Calculated properties

At the PBE+D3 level, Al4P3N (#215) shows a compression modulus of 103 GPa.
According to PET-OMat-S (machine-learned potential), MnFePt6 (Fm-3m) (on the lattice of MnFeNi6) has a compression modulus of 863 GPa.
According to SevenNet-l3i5+D3(BJ) (machine-learned potential), In7NP3As3 (#44) has a compression modulus of 66 GPa.
According to PET-OMat-S (machine-learned potential), Co2As (#129) has a compression modulus of 159 GPa.
At the MACE-MPA-0 (machine-learned potential) level, SnSi2Ge3 (Cm) (Cm order) shows a compression modulus of 63 GPa.
At the PET-OMat-S (machine-learned potential) level, Li18Pb5Si3 (#156) shows a compression modulus of 31 GPa.
At the PET-OMat-S (machine-learned potential) level, YNbCS (R3m) shows a compression modulus of 139 GPa.
According to PET-MAD-S 1.6 (machine-learned potential), HfTaCSi (R3m) has a compression modulus of 179 GPa.
According to SevenNet-l3i5 (machine-learned potential), Bi2PbSnO6 (#148) has a compression modulus of 62 GPa.
At the PET-OMat-S (machine-learned potential) level, ScPt2In3 (R3m) shows a compression modulus of 89 GPa.
At the revPBE level, 3C-SiC (#216) shows a compression modulus of 211 GPa. As measured, SiC (F-43m) has a bulk modulus of 227 GPa (3C, Raman).
At the MACE-MPA-0 (machine-learned potential) level, TiN (Fm-3m) (on the lattice of TiC) shows a compression modulus of 202 GPa. Experiment gives unstrained TiN (Fm-3m) a bulk modulus of 292 GPa.
According to PET-OMat-S+D3(BJ) (machine-learned potential), SnGeO4 (Cmmm) has a compression modulus of 197 GPa.
According to MACE-MPA-0 (machine-learned potential), MnVPAs (#156) has a compression modulus of 123 GPa.
According to GGA-PBE, CuAlAsBr (#24) has a compression modulus of 27 GPa.
At the GGA-PBE level, HfN (P63/mmc) shows a compression modulus of 254 GPa. As measured, HfN (Fm-3m) has a bulk modulus of 260 GPa.
At the PET-OMat-S (machine-learned potential) level, PdCo3 (#166) shows a compression modulus of 185 GPa.
At the vdW-DF-cx level, wurtzite BN shows a compression modulus of 380 GPa. Experiment gives it a bulk modulus of 400 GPa (wurtzite, 300 K).
At the PET-OMat-S (machine-learned potential) level, Ni (Fm-3m) shows a compression modulus of 207 GPa. Measurements on it find a bulk modulus of 186 GPa (isothermal).
According to PET-OMat-S (machine-learned potential), MgI2 (#194) has a compression modulus of 21 GPa.
At the MACE-MPA-0 (machine-learned potential) level, YCuOSe (#160) shows a compression modulus of 76 GPa.
According to SevenNet-0 (machine-learned potential), HfZrC2O8 (I-4m2) has a compression modulus of 189 GPa.
According to PET-OMat-S (machine-learned potential), FeNiB (#46) has a compression modulus of 239 GPa.
At the GGA-PBEsol level, K2CdZnP2 (P-6m2) (on the lattice of K2CdZnAs2) shows a compression modulus of 23 GPa.
At the PET-OMat-S (machine-learned potential) level, GdY (#166) (remark: not the ground state) shows a compression modulus of 34 GPa.
At the Stillinger-Weber (force field) level, ordered Cd0.75Zn0.25Te (#156) shows a compression modulus of 46 GPa.
At the SevenNet-0 (machine-learned potential) level, rock-salt InN (Fm-3m) shows a compression modulus of 164 GPa. Experimentally, InN (Fm-3m) has a bulk modulus of 170 GPa (rocksalt).
At the MACE-MPA-0+D3(BJ) (machine-learned potential) level, Na3AuO2 (#167) shows a compression modulus of 48 GPa.
According to r²SCAN, InAlO3 (#161) has a compression modulus of 191 GPa.
According to GGA-PBE, GaP (#187) has a compression modulus of 73 GPa. Experiment gives GaP (cubic, F-43m) a bulk modulus of 89 GPa.
At the EAM (force field) level, hcp Ag (P63/mmc) shows a compression modulus of 105 GPa. As measured, Ag (fcc, Fm-3m) has a bulk modulus of 100 GPa.
According to MACE-MPA-0 (machine-learned potential), Zn6S3Se2Te (#156) has a compression modulus of 57 GPa.